DFT results

Formula; Space group; Theory; Lattice parameter a [Å]; b-axis lattice constant [Å]; Length of lattice vector c [Å]; ρ [g/cm3]; Average nearest-neighbor distance [Å]; β angle of the conventional unit cell [degrees]
Pd7Au3 intermetallic; #12; r²SCAN; 14.39; 3.963; 5.620; 14.10; 2.795; 101.1